1. C15b LaMgNi$_4$(100) surface: r2SCAN work function 3.76 eV
2. Ca1 Cl4 Ge1 (P2/c): vdW-DF-cx formation energy -1.73 eV/atom